crystal	space group	observed	functional	calculated band gap E_g [eV]
IrLa₂MnN₄	I4₁/acd	-	DFT-r2SCAN	0.00
cadmium bromide	Pnnm	CdBr2 (R-3m): band gap 4.5 eV	DFT-HSE06	3.11
Al₃Fe₂Pd	C2/m	-	DFT-r2SCAN	0.00